First-principles data

Task: estimate the ωB97M-V//ωB97X-D3(BJ) result for the gas-phase dissociative ionization e⁻ + MoOBr3 → MoOBr2⁺ + Br + 2 e⁻ (remark: not checked against measurements).
Answer: thermochemical threshold Eth(0 K) 11.68 eV